According to MACE-MPA-0 (machine-learned potential), the (101̄0) face of Zr₂VFe₃ [P6₃/mmc] (4.3-Å-thick slab) has a surface formation energy of 2.19 J m-2.

According to PBEsol, the (112̄0) face of MgPbSe₂ [R3m] (8.0-Å-thick slab) has a surface formation energy of 0.41 J m-2.

According to HSE06, Y substituting for Hf in a sheet of HfTeSe4 (25% Y) has a WF of 6.08 eV.

According to LDA, Mg4Sc6HfZr [I4/mmm] has an average volume per atom of 21.9 Å^3/atom.

At the r²SCAN level, Sr₃PtGa₃Ge₂ [P31m] shows an a of 7.250 angstrom and a cell parameter along the c axis of 4.510 angstrom.

According to r²SCAN, BaCeI₄ [C2/c] has an electronic density of states near the Fermi level (within about 0.4 eV) of 0.423 states/eV per atom, an electron spin polarization in an energy window around E_F of 74.32 % and a maximum atom-resolved spin moment of 1.618 μ_B.

At the MACE-MPA-0+D3(BJ) (machine-learned potential) level, a C-for-N substitution (next to 6 Y) in YScN₂ [P3̄m1] (sublattice concentration 1/24) shows a substitution energy E_sub of 4.02 eV.

At the HSE06 level, a neutral O interstitial in SnSi2Ge3 [Pm] (24-atom cell) shows a computed largest spacing between adjacent energy levels near the Fermi level of 0.569 eV and a computed energy gap between occupied and unoccupied states of 0.569 eV.

At the HSE06 level, a slab cut parallel to the (110) plane of LaPt (~13 Å thick) shows a WF of 3.14 eV.

At the HSE06 level, the (11-20) surface of Sc4Au2AgGa [R-3m] (7.1 Å film) shows a computed electronic band gap of 0.00 eV.

According to PBEsol, CdAl₄P₄S [Cm] (remark: doubtful) has an electron effective mass m* of 0.35 mₑ.

According to PBEsol, MnPdPt3Zn3 [Pmmm] has an enthalpy of formation of -0.51 eV/atom.

According to HSE06, the (001) face of Pb₃SeTe₂ [P4/nmm] (18.8-Å-thick slab) has a computed electronic band gap of 1.14 eV.

At the r2SCAN+rVV10 level, the (112̄0) face of MnNiSn [P6₃/mmc] (4.3-Å-thick slab) shows a surface formation energy of 1.33 J m-2.

According to vdW-DF-C09, a neutral vacancy on the Ni sublattice (site 2 of 3) in Ir₃Ni₅ [Cmmm] (supercell size: 32 atoms, chemical potential limit: Ni-rich) (remark: doubtful: it includes the strain energy of another functional's geometry) has an E_form of 2.08 eV.

At the LDA level, In₂GaP₃ [R3] shows a computed largest spacing between adjacent energy levels near the Fermi level of 0.515 eV and a computed energy gap between occupied and unoccupied states of 0.515 eV.